DFT results

When Sr2AuGe2Si (space group Fmmm, no. 69) is calculated with r2SCAN, the stiffness matrix element C44 is 31.9 GPa, the stiffness matrix element C55 is 62.1 GPa and the stiffness matrix element C66 is 34.2 GPa. We ran r2SCAN+rVV10 on CaSnSe2 (space group P4/nmm, no. 129) and found that its average Bader volume of Ca is 14.0 Å³, its average Bader volume of Sn is 23.4 Å³ and its average Bader volume of Se is 34.3 Å³. When Ni2PdTiO6 (space group R3) is calculated with r2SCAN+U, the d_NN(Ti–O) is 1.89 Å, the d_NN(Ni–O) is 1.99 Å and the d_NN(Pd–O) is 1.99 Å. We ran r2SCAN on MgNb4Rh5 (space group P4/mmm, no. 123) and found that its CIELAB lightness L* is 83, its color coordinate a* is -1, its b* is 5 and its CIELAB chroma is 5. We ran r2SCAN+rVV10 on AgGa4S7 (space group Pmn21) and found that its calculated lowest direct bandgap is 0.17 eV. When TiFe6Ge (space group P4/mmm) is calculated with r2SCAN, the stiffness matrix element C11 is 247 GPa, the stiffness matrix element C12 is 40.9 GPa, the stiffness matrix element C13 is 144 GPa, the stiffness matrix element C33 is 208 GPa, the stiffness matrix element C44 is 95.5 GPa and the stiffness matrix element C66 is 31.3 GPa. We ran r2SCAN+rVV10 on BaZn2SnCl8 (space group P-3) and found that its calculated smallest same-k valence-to-conduction gap with SOC is 3.75 eV. When KBaTiF6 (space group C2/c, no. 15) is calculated with r2SCAN+U, the m(Ti) is 0.72 Bohr magnetons. When Li2PbSiSe4 (space group Cm, no. 8) is calculated with r2SCAN, the hole effective mass along the b axis is 0.55 m₀, the hole effective mass at 11° from the c* axis is 0.58 m₀ and the hole effective mass m_h* at 11° from [100] is 1.1 m₀. We ran r2SCAN on MnTa4Se8 (space group F-43m, no. 216) and found that its mean atomic volume is 22.2 Å^3/atom. We ran r2SCAN+SOC on Ba9Nb2(N3)N9 (space group P-1) and found that its spin-orbit-induced spin splitting in the valence band is 0.00 meV, its linear spin-splitting coefficient for holes is 0.00 eV Å, its spin splitting of the conduction band is 0.00 meV and its conduction-band spin-splitting coefficient α is 0.00 eV Å. We ran r2SCAN on Rh5BeGa4 (space group P4/mmm) and found that its reflectivity at 450 nm is 49 %, its reflectivity at 550 nm is 47 %, its reflectivity at 633 nm is 47 % and its reflectivity at 650 nm is 48 %. When P2Se (space group Cm) is calculated with r2SCAN+rVV10, the energy above the convex hull is 76 meV/atom, the E_coh per atom is 3.24 eV/atom and the calculated density is 3.12 g/cm³. When Sr2ZrIrO6 (space group I4/m, no. 87) is calculated with r2SCAN, the average net Bader charge per Sr atom is 1.63 e, the average net Bader charge per Zr atom is 2.58 e, the average net Bader charge per Ir atom is 1.81 e and the average net Bader charge per O atom is -1.28 e. When Rb3NpPu3S8 (space group R-3m) is calculated with r2SCAN+rVV10, the V_zz at the Rb nucleus is -5.50 ×10²¹ V/m², the rubidium electric field gradient (EFG) asymmetry parameter is 0.40, the magnitude of C_Q(Rb) is 17.8 MHz and the highest Rb NQR frequency is 9.11 MHz. We ran r2SCAN on Ti2CoIr2AuAl2 (space group P-4m2, no. 115) and found that its d_NN(Ti–Co) is 2.60 Å, its d_NN(Ti–Ir) is 2.60 Å, its d_NN(Co–Al) is 2.62 Å, its d_NN(Ir–Al) is 2.62 Å and its d_NN(Au–Al) is 2.70 Å. We ran r2SCAN+rVV10 on TlSrBr2Cl (space group Cmcm) and found that its energy separation between the two highest valence bands is 0.27 eV. When YbPdIn4 (space group Cmcm, no. 63) is calculated with r2SCAN, the bare conduction-electron plasma energy E_p is 4.54 eV, the lowest of the three principal unscreened plasma energies is 3.69 eV, the lowest plasmon energy ħω_pl is 11.87 eV, the Q_LSP (−ε′/ε″) at 633 nm is 0.46, the fraction of incident sunlight absorbed by an opaque specimen is 31 % and the fraction of daylight transmitted by a 10-nm-thick film is 18 %. We ran r2SCAN on Cs2Mg5Sn3 (space group I4/mmm, no. 139) and found that its mean atomic volume is 31.6 Å^3/atom. We ran r2SCAN on TiTaWIr (space group F-43m, no. 216) and found that its mean atomic volume is 15.8 Å^3/atom. We ran r2SCAN shifted to the HSE06 gap+SOC on RbBiP2S6 (space group P21, no. 4) and found that its calculated absorption onset relative to the band gap is 0.09 eV, its E_onset (direct absorption, α = 10/μm) is 2.72 eV, its absorption coefficient at 589 nm from direct transitions is 0.00 per μm and its limiting efficiency of a 0.5-micrometre-thick solar cell based on the direct absorption spectrum is 11.0 %. When V2Cr3 (space group I4/mmm, no. 139) is calculated with r2SCAN, the net magnetization is 0.00 μ_B/atom. We ran r2SCAN on Zr8N7 (space group C2/m) and found that its stiffness matrix element C46 is 23.7 GPa. We ran r2SCAN+U on BaAgCu2F8 (space group I-4, no. 82) and found that its average Bader volume of Ag is 16.0 Å³, its average Bader volume of Ba is 23.4 Å³, its average Bader volume of Cu is 10.1 Å³ and its average Bader volume of F is 12.6 Å³. When Ca3IrN3 (space group Cmcm, no. 63) is calculated with r2SCAN, the small-sphere absorption in water over the 400–700 nm range is 6.7 μm²/μm³ and the small-sphere absorption in water over the 700–1350 nm range is 5.8 μm²/μm³. When NiPt4Zn5 (space group P4/mmm, no. 123) is calculated with r2SCAN, the real part of the dielectric function at 633 nm is -6.2 and the imaginary dielectric function ε_2(633 nm) is 16. When CsAg2MoBr8 (space group P-1, no. 2) is calculated with r2SCAN+U+rVV10, the m_e* (9° from [1−1−1]) is 0.79 m₀, the electron effective mass at 22° from the normal to the ac plane is 2.0 m₀ and the m_e* (20° from [101]) is 33 m₀. When NbRh6Ir2 (space group C2/m, no. 12) is calculated with r2SCAN, the plasma frequency ω_p is 4.50 eV, the √⟨v_F²⟩ is 3.20 ×10⁵ m/s, the figure of merit ρ_0λ is 8.83 ×10⁻¹⁶ Ω m², the lowest plasma frequency ω_p is 3.94 eV, the max. plasma freq. is 4.96 eV and the ρλ along the most favorable axis is 7.32 ×10⁻¹⁶ Ω m². We ran r2SCAN on Sc2RhSi (space group Amm2, no. 38) and found that its d_NN(Rh–Si) is 2.57 Å, its d_NN(Sc–Rh) is 2.79 Å and its d_NN(Sc–Si) is 2.79 Å. When Y2NiPd (space group P21/m, no. 11) is calculated with r2SCAN, the absorptive part of the interband relative permittivity at 0.5 eV is 29, the absorptive part of the interband relative permittivity at 0.75 eV is 34, the absorptive part of the interband relative permittivity at 1 eV is 25, the absorptive part of the interband relative permittivity at 1.25 eV is 28, the absorptive part of the interband relative permittivity at 1.5 eV is 24 and the absorptive part of the interband relative permittivity at 2 eV is 17. When Gd6FeCl10 (space group P-1, no. 2) is calculated with r2SCAN+rVV10 shifted to the HSE06 gap, the refractive index n (λ → ∞) is 2.36, the high-frequency dielectric constant is 5.58, the real refractive index (589 nm) is 2.50, the zero-frequency electronic birefringence Δn(0) is 0.170, the optical birefringence at 589 nm is 0.619 and the E_onset (direct absorption, α = 1/μm) is 1.04 eV. When YTi4Co5 (space group P4/mmm, no. 123) is calculated with r2SCAN, the net magnetization is 0.33 T and the spin polarization of the density of states at the Fermi level is 62 %.